Simulation summary

Crystal  Space group  Case  Functional  Remark  Result
C1 Hf3 N3 Zr3  P1  -  optB88-vdW  -  mean density of states in a window of roughly ±0.4 eV centred on EF 0.562 states/eV per atom
Ag1 Cu3  -  (110) film, t_film ≈ 8 Å, surface ∥ parent {100}_cubic, outermost Ag → Rh  SOGGA  -  workfunction 4.7 eV
Cd2 Pb4 Se5 Te1  P-3m1  neutral missing cadmium atom, 36-atom simulation cell, with respect to the elemental phases  r2SCAN+rVV10  doubtful  energy of formation 2.2 eV
Bi3SbAsSe2  P-1  -  DFT (LDA)  -  mean density of states in a window of roughly ±0.4 eV centred on EF 0.321 states/eV per atom